Calculated properties

amorphous SiO2 with 4.1 OH per nm², reaction O-H* + HfCp(NMe2)3 → O-Hf(C5H5)(NMe2)2* + HNMe2 (HfCp(NMe2)3 = (cyclopentadienyl)tris(dimethylamido)hafnium) at a full inhibitor layer of 1,2,4-triazole (bound by triazole + OH* → C2H2N3* + H2O; 3.4 per nm²), less one molecule per cell,, 1.45 nm² cell, gas at 10 Pa by transition-state theory on optB88-vdW//r2SCAN+rVV10 (remark: not checked against measurements; from a constrained structure, not a true saddle; one patch of a glass that a learned potential made; the slab has a lower form; with estimated vibrations) → log10 of the net rate per site in s⁻¹ at 150 °C, for this reaction in the absence of competing ones 2.2, log10 of the net rate per site in s⁻¹ at 250 °C, for this reaction in the absence of competing ones 0.8, log10 of the net rate per site in s⁻¹ at 350 °C, for this reaction in the absence of competing ones -0.1